{"formula": "B2 YMg", "xc": "PBEsol", "remark": "without LO-TO splitting", "top zone-centre optical mode [cm⁻¹]": 230}